Calculated properties

At the r2SCAN level, L21 Fe$_2$TiSb shows a reflectance dip wavelength of 570 nm and a R$_{min}$ at the reflectivity dip of 48 %. According to r2SCAN+rVV10, AlAsS$_4$ (P-42c, tetragonal) has an As–S nearest-neighbor distance of 2.19 Å and an Al–S nearest-neighbor distance of 2.27 Å. At the r2SCAN level, RhPd$_3$ (I4/mmm, tetragonal) shows a magnetic moment of 0.7 μ_B/atom. According to r2SCAN, Zr2PtAl3 (R-3m) (remark: metallic, and in good metals electrons carry most of the heat) has a B/G of 1.56, a longitudinal speed of sound of 6.07 km s⁻¹, a speed of sound (transverse waves) of 3.57 km s⁻¹, a mean sound speed of 3.96 km s⁻¹, a Debye temperature (Θ$_D$) of 456 K and a minimum lattice contribution to the thermal conductivity of 1.1 W m⁻¹ K⁻¹. According to r2SCAN, Li$_2$Ac$_3$Tl$_4$ (C2/m, monoclinic) has a 6d orbital population per Ac atom (occupied states) of 2.1, a mean energy of the filled actinium 6d states measured from the Fermi level of -2.06 eV, a 5f orbital population per Ac atom (occupied states) of 0.3, a mean energy of the filled actinium 5f states measured from the Fermi level of -2.51 eV, a 6s orbital population per Tl atom (occupied states) of 1.3 and a mean energy of the filled thallium 6s states measured from the Fermi level of -6.65 eV. According to r2SCAN+rVV10, Rb$_2$LiYCl$_6$ (Fm-3m, cubic) has a V/N of 27 Å^3/atom. At the r2SCAN level, Pd2CeP2 (I4/mmm) shows an unscreened free-electron (Drude) plasma energy of 3.83 eV, a minimum Drude plasma frequency over polarization directions of 3.69 eV, a lowest plasmon energy of 16.24 eV, a solar absorptance at zero transmittance of 50 %, a T$_{lum}$ (film thickness 10 nm) of 31 % and a hyperbolic window width of 0.00 eV. At the r2SCAN level, Gd$_2$Rh$_2$Pb (Cmmm, orthorhombic) shows an absolute value of the spin moment μ$_S$ at the Gd site (SOC included) of 7.02 Bohr magnetons.